rev-vdW-DF2 gives the sublimation La2(C4H14NSi2)6(s) → La2(C4H14NSi2)6(g) (C4H14NSi2 has SMILES C[SiH](C)[N-][SiH](C)C) (molecular solid, space group: P-1, formula units per primitive cell: 2) (remark: this method missed its lab check on differences between like compounds; this functional's sublimation energies depend on the pseudopotentials) a sublimation energy at 0 K without ZPE of 197.4 kJ mol⁻¹, an enthalpy of sublimation at 298 K of 195.3 kJ mol⁻¹, an energy required to separate the crystal into isolated molecules frozen at their crystal geometry of 215.8 kJ mol⁻¹ and an energy change on relaxing an isolated molecule from its crystal geometry of -18.4 kJ mol⁻¹.
ωB97M-V//ωB97X-D3(BJ) predicts that the electron-attachment-induced fragmentation of vapor-phase SiHFClBr into SiFClBr⁻ and neutral H (remark: not checked against measurements) has a reaction threshold energy from thermochemistry at 0 K of 0.97 eV.
RPBE//rev-vdW-DF2 predicts that cyclo[CH2CH2CHCHCH] adsorbed on Mo/N-terminated β-Mo2N(001) (remark: the same calculation in rev-vdW-DF2 missed its lab check) has a formation energy relative to CH4(g) and H2(g) of 5.32 eV.
PBEsol + Boltzmann transport with a constant mean free path gives B2 RuSi (DFT-r2SCAN optimised crystal structure) (remark: not checked against measurements) a transverse orbital magnetoresistance ratio averaged over three axes for field times mean free path of 100 T nm of 3.0 %, a transverse orbital magnetoresistance ratio averaged over three axes for field times mean free path of 1000 T nm of 58 %, a longitudinal orbital MR ratio [ρ(B) − ρ(0)]/ρ(0) at Bℓ = 100 T nm, three-axis mean of 2.3 % and a longitudinal orbital MR ratio [ρ(B) − ρ(0)]/ρ(0) at Bℓ = 1000 T nm, three-axis mean of 29 %.
scalar-relativistic ωB97M-V predicts that an isolated neutral Mg–Os atom pair (energy: CM frame, scattering: classical, potential: repulsive part, state: lowest found) (remark: not checked against measurements) has a momentum-transfer cross section at 100 eV of 3.77 Å², a momentum-transfer cross section at 300 eV of 2.29 Å², a momentum-transfer cross section at 1000 eV of 1.18 Å² and a momentum-transfer cross section at 3000 eV of 0.592 Å².
r²SCAN-D4//ωB97X-D3(BJ) gives gaseous 2-C4F6 (name: hexafluoro-2-butyne) (remark: not checked against measurements) an anion vertical detachment energy of 2.54 eV.
r²SCAN with semicore states gives an O atom (bonded to 3 Zn at 1.87 to 1.93 Å) in In-Ga-Zn oxide (amorphous, 5:1:6 metal atomic ratio) (non-defective cell, melt-quench realization 3) (remark: such values missed their lab check; a learned potential made the glass) a nuclear quadrupole coupling constant C_Q of ¹⁷O of -2.54 MHz.
GGA-PBEsol gives silicon-site cobalt in RhSi (Pnma, orthorhombic) an on-site magnetic moment of the Co point defect, component along the net moment of the supercell of 1.83 Bohr magnetons.
rev-vdW-DF2//r²SCAN+rVV10 gives the reaction Ru(tmm)(CO)3 → Ru(tmm)(CO)2* + CO* (Ru(tmm)(CO)3 = tricarbonyl(trimethylenemethane)ruthenium) at a full inhibitor layer of iodoethane (bound by EtI → C2H5* + I*; 2.7 per nm²) on Cu(111) (clean surface) (lateral cell area: 1.48 nm²) (remark: not checked against measurements; from a constrained structure, not a true saddle) an ETS − E(separated reactants) of 1.13 eV, a transition-state energy relative to the adsorbed state of 1.48 eV and an ETS(inhibited) − ETS(uninhibited), each at its best site of 1.20 eV.
rev-vdW-DF2//r²SCAN+rVV10 gives Hf(OiPr)4 adsorbed on Si(100)-(2×1), with one H on each dimer atom (intact molecule, surface coverage 0.42 nm^-2) (remark: not checked against measurements; counts from the monomer, though the vapour can be largely dimers) an E_slab+ads − E_slab − E_ads,free of -0.73 eV.
r²SCAN+rVV10 predicts that wurtzite Zn0.67Mg0.33O with uncompensated vacancies on 4.17% of the O sites (stress-free, one quasi-random Zn32Mg16O46 cell) (remark: not checked against measurements) has a kt² of 12.8 %.
RPBE on r²SCAN geometries predicts that Cr_Ti at the (111) CTB with a cation twin plane in TiN (Fm-3m, cubic) (remark: not checked against measurements; this method finds another magnetic state) has a ΔE_seg (site adjacent to the fault plane, nearest position, negative = segregation favored) of 0.337 eV and an E_seg at the most stable site near the fault, negative for binding of -0.028 eV.